{"formula": "TlInTe3", "sg": "#160", "xc": "DFT-LDA", "lowest ω_opt(Γ) (< 0 if imaginary) [cm-1]": 41.43}
{"formula": "GeS2O6", "sg": "#14", "xc": "MACE-MPA-0 (machine-learned potential)", "VRH shear modulus G [GPa]": 24.99, "polycrystalline Young's modulus (Hill) [GPa]": 63.25, "Hill-averaged Poisson ratio": 0.265, "isotropic aggregate V_P [km/s]": 5.073, "transverse acoustic velocity v_T in polycrystalline form [km/s]": 2.866, "θ_D from elastic constants [K]": 392.7}
{"formula": "HfTi3N4", "sg": "#65", "case": "-1% isotropic strain within the (001) plane", "xc": "DFT (PBEsol)", "DOS near E_F (about ±0.2 eV) [states/eV per atom]": 0.404, "E_strain [meV/atom]": 3.887, "mean in-plane stress σ_∥ (positive = tensile) [GPa]": -6.136}
{"formula": "Ti2CN", "sg": "#59", "case": "uniaxial strain ε = +0.8% along [010]", "xc": "PET-OMat-S (machine-learned potential)", "cell volume per atom [Å³ per atom]": 10.0}
{"formula": "CuCo2", "sg": "#12", "xc": "EAM (force field)", "cell volume per atom [Å³ per atom]": 11.4}
{"formula": "CaMnF4", "sg": "#140", "xc": "PBE+U", "cell volume per atom [Å³ per atom]": 13.2}
{"formula": "ZrMo2Cr", "sg": "P2/m", "xc": "SevenNet-0 (machine-learned potential)", "remark": "doubtful: it relaxed to a cell whose proportions differ from the given one's by over 8%", "cell volume per atom [Å³ per atom]": 16.7}
{"formula": "Cd2SeTe", "sg": "#160", "xc": "DFT (PBE)", "remark": "doubtful: the gap is so narrow that the bands may be crossed or inverted", "calculated E_g^dir [eV]": 0.069}
{"formula": "Al6TeS2Se3", "case": "sheet", "xc": "r2SCAN meta-GGA", "remark": "doubtful", "E_vac − E_VBM [eV]": 6.02}
{"formula": "GeBiSb3Te7", "sg": "#156", "xc": "PW91", "remark": "doubtful: the gap is so narrow that the bands may be inverted", "electron band mass [mₑ]": 0.10}
{"formula": "As3N5", "sg": "#44", "case": "+2.4% biaxial strain parallel to (100), zero out-of-plane strain", "xc": "PBE0@PBE", "calculated E_g^dir [eV]": 3.586}
{"formula": "Fe3NiB4", "sg": "#6", "case": "+1.6% isotropic strain within the (010) plane", "xc": "optB88-vdW", "magnetic moment per atom [Bohr magnetons per atom]": 0.32}
{"formula": "Ge2BiSb3Se8", "sg": "#8", "xc": "GLLB-SC", "electron band mass [mₑ]": 0.37}
{"formula": "KSrHfBiO6", "sg": "F-43m", "case": "+1.5% biaxial strain in the (111) plane", "xc": "PBE0@PBE", "calculated bandgap energy [eV]": 3.39}
{"formula": "WMo2N3", "sg": "#12", "xc": "SevenNet-0 (machine-learned potential)", "lowest ω_opt(Γ) (< 0 if imaginary) [cm-1]": 62.22}
{"formula": "SrCaTiO4", "sg": "I4mm", "case": "-1% biaxial strain in the (001) plane", "xc": "DFT (PBE)", "lattice parameter along the a axis [Å]": 3.849, "lattice constant c [Å]": 12.41, "density [g/cm3]": 4.329, "average nearest-neighbor distance ⟨d_NN⟩ [Å]": 2.077, "distance from strontium to the closest atom in its first coordination shell [Å]": 2.397, "longest Sr–neighbour distance in the first coordination sphere [Å]": 2.731}
{"formula": "GaN", "case": "sheet", "xc": "r2SCAN meta-GGA", "E_vac − E_VBM [eV]": 5.54}
{"formula": "Ta2O5", "sg": "#59", "case": "+0.75% isotropic strain within the (001) plane", "xc": "vdW-DF", "electron band mass [mₑ]": 0.42}
{"formula": "Sn3Si5", "sg": "#6", "xc": "DFT (PBE)", "density [g/cm3]": 3.988, "average nearest-neighbor distance ⟨d_NN⟩ [Å]": 2.455, "lattice parameter along the a axis [Å]": 7.241, "lattice constant b [Å]": 4.181, "lattice constant c [Å]": 7.245, "cell angle beta (conventional cell) [degrees]": 109.5}
{"formula": "YIn2GaN4", "sg": "Cm", "xc": "DFT (PBE)", "remark": "doubtful", "static dielectric constant": 14.4}
{"formula": "InI", "case": "2D sheet", "xc": "DFT (PBE)", "electron affinity [eV]": 2.73}
{"formula": "LiScS2", "sg": "R-3m", "case": "-3% biaxial strain in the (0001) plane, other dimensions held", "xc": "r2SCAN meta-GGA", "E_strain [meV/atom]": 18.64, "mean in-plane stress σ_∥ (positive = tensile) [GPa]": -5.919}
{"formula": "TiSi", "sg": "#65", "case": "shear strain of +2.25% between the [010] and [001] directions", "xc": "DFT (PBEsol)", "lowest ω_opt(Γ) (< 0 if imaginary) [cm-1]": 143.9}
{"formula": "CuSnO2", "sg": "#99", "case": "-1.2% isotropic strain within the (001) plane", "xc": "DFT-LDA", "mean Fermi velocity ⟨v_F⟩ [10⁵ m/s]": 3.786}